Calculated properties

Compound; Symmetry; Case; Functional; Vacuum work function [eV]
tetragonal BaCu₄As₃; P4/mmm, No. 123; (102) face; r2SCAN; 4.3
monoclinic Zr₄Cu₂In₅; P2/m, No. 10; (100) face; r2SCAN; 4.5